Calculated properties

We ran rVV10 on monoclinic magnesium zinc lead bromide (MgZnPb₂Br₈) [C2/m] and found that its formation energy is -1.3 eV per atom. We ran r2SCAN on rhombohedral LaBiScAlO₆ [R3] and found that its hole mass (harmonic mean over directions) is 2.381 m_e. When stannite-type Cu₂ZnGeTe₄ is calculated with HSE06, the volume is 27 Å³ per atom. When BiSbOS2 [P4/nmm] is calculated with r2SCAN+D3(BJ), the hole mass (harmonic mean over directions) is 0.051 m_e.